DFT results

- α-quartz silicon(IV) oxide, Li_i-C_O associate, charge 0, spin 1/2, about C1 symmetry, nucleus: C with 3 Si at 1.83 to 1.86 Å, part of the defect and with the most spin: r²SCAN on HSE06 geometries Voronoi spin population of the atom 0.816 electrons
- 4H-carborundum, Ti_Si-Sc_Si associate, 4H polytype, charge 0, spin 1/2, on the quasi-cubic site of Si and the quasi-cubic site of Si, about C1 symmetry, nucleus: Si with 4 C at 1.87 to 1.88 Å, 1.87 Å from the atom with the most spin: PBEsol on HSE06 geometries Voronoi spin population of the atom 0.006 electrons
- hafnon (hafnium(IV) silicate), Mn_Hf center, charge 0, spin 3/2, about C2v symmetry, nucleus: Hf with 8 O at 2.09 to 2.27 Å, 3.47 Å from the atom with the most spin, mean of 2 alike: HSE06 Voronoi spin population of the atom 0.001 electrons
- α-quartz GeO2 [P3121], N on O's site next to Y on Ge's site, charge +1, spin 1/2, about C1 symmetry, nucleus: Y with 5 O at 2.05 to 2.81 Å and 1 N at 2.37 Å, part of the defect, 2.37 Å from the atom with the most spin: HSE06 (remark: a lower, rearranged state exists) Voronoi spin population of the atom 0.005 electrons, local s-channel spin population (PAW-sphere projection) -0.001 electrons, integrated p spin density inside the atomic PAW sphere -0.001 electrons, integrated d spin density inside the atomic PAW sphere 0.001 electrons, f-projected spin magnetization within the atom's PAW sphere 0.002 electrons
- wurtzite gallium mononitride, Li_Ga-B_Ga associate, charge -1, spin 1/2, about C1 symmetry, nucleus: Ga with 4 N at 1.94 to 2.00 Å, 3.27 Å from the atom with the most spin: PBEsol on HSE06 geometries Voronoi spin population of the atom -0.001 electrons
- A-lanthanum sesquioxide, O_i-Y_La associate, charge -1, spin 1/2, about Cs symmetry, nucleus: La with 8 O at 2.37 to 3.21 Å, 2.39 Å from the atom with the most spin, mean of 2 alike: DD-PBE0 on HSE06 geometries (remark: this charge is never the stable one) Voronoi spin population of the atom -0.008 electrons
- HfO2 [Pca21], Zr on Hf's site, charge -1, spin 1/2, about C1 symmetry, nucleus: Hf with 7 O at 2.04 to 2.27 Å, 3.52 Å from the atom with the most spin: PBEsol on HSE06 geometries (remark: the electron may be partly the host's own) Voronoi spin population of the atom 0.005 electrons
- baddeleyite (zirconium(IV) oxide), La_Zr-F_O associate, charge +1, spin 1/2, on the O site with 3 Zr at a mean 2.09 Å, about C1 symmetry, nucleus: F with 2 Zr at 2.10 to 2.25 Å and 1 La at 2.32 Å, part of the defect, 3.11 Å from the atom with the most spin: r²SCAN on HSE06 geometries (remark: a lower, rearranged state exists) Voronoi spin population of the atom 0.000 electrons
- elemental silicon-I, Sb_Si-Au_Si associate, charge +1, spin 1/2, about Cs symmetry, nucleus: Si with 4 Si at 2.35 to 2.37 Å, 6.07 Å from the atom with the most spin, mean of 2 alike: HSE06 (remark: the ground state is unsure) Voronoi spin population of the atom 0.033 electrons, local s-channel spin population (PAW-sphere projection) 0.002 electrons, integrated p spin density inside the atomic PAW sphere 0.013 electrons, integrated d spin density inside the atomic PAW sphere 0.002 electrons
- sinoite (disilicon dinitride oxide), O_N-Al_Si associate, charge +1, spin 1/2, about C1 symmetry, nucleus: Si with 1 O at 1.60 Å and 3 N at 1.70 to 1.76 Å, 1.76 Å from the atom with the most spin: r²SCAN on HSE06 geometries Voronoi spin population of the atom -0.009 electrons
- bixbyite diindium trioxide [Ia-3], Rh_In center, charge +2, spin 1, on the In site with 6 O at a mean 2.18 Å, about Ci symmetry, nucleus: Rh with 6 O at 1.87 to 2.03 Å, part of the defect and with the most spin: PBEsol on HSE06 geometries Voronoi spin population of the atom 0.968 electrons
- beta-Ga2O3 [C2/m], Al on Ga's site next to Ca on Ga's site, charge +1, spin 1, on the Ga site with 6 O at a mean 2.00 Å and the Ga site with 6 O at a mean 2.00 Å, about C1 symmetry, nucleus: Ca with 6 O at 2.12 to 2.31 Å, part of the defect, 2.31 Å from the atom with the most spin: DD-PBE0 on HSE06 geometries Voronoi spin population of the atom -0.004 electrons
- zinc-blende gallium monoarsenide [F-43m], V_As-B_Ga associate, charge 0, spin 1/2, about Cs symmetry, nucleus: Ga with 4 As at 2.44 to 2.49 Å, 3.9 Å from the atom with the most spin, mean of 2 alike: HSE06 (remark: this charge is never the stable one) Voronoi spin population of the atom 0.007 electrons, local s-channel spin population (PAW-sphere projection) 0.004 electrons, integrated p spin density inside the atomic PAW sphere 0.003 electrons
- diamond-cubic germanium, N_Ge-C_Ge associate, at the measured lattice, charge 0, spin 1/2, about C3v symmetry, nucleus: Ge with 4 Ge at 2.44 to 2.45 Å, 6.4 Å from the atom with the most spin, mean of 3 alike: HSE06 Voronoi spin population of the atom 0.007 electrons, local s-channel spin population (PAW-sphere projection) 0.001 electrons, integrated p spin density inside the atomic PAW sphere 0.004 electrons
- HfZrO4 [Pc], Al on Zr's site next to F on O's site, polar orthorhombic phase, Hf and Zr in alternate (001) planes, charge +1, spin 1/2, on the O site with 2 Hf and 1 Zr at a mean 2.11 Å, about C1 symmetry, nucleus: Hf with 7 O at 2.05 to 2.29 Å, 3.64 Å from the atom with the most spin: r²SCAN on HSE06 geometries (remark: a lower, rearranged state exists) Voronoi spin population of the atom -0.001 electrons
- zinc-blende gallium monophosphide, Si_Ga-N_P associate, charge 0, spin 1/2, about Cs symmetry, nucleus: Ga with 1 N at 2.12 Å and 3 P at 2.39 to 2.41 Å, 3.29 Å from the atom with the most spin: PBEsol on HSE06 geometries (remark: probably depends on the cell's size) Voronoi spin population of the atom 0.046 electrons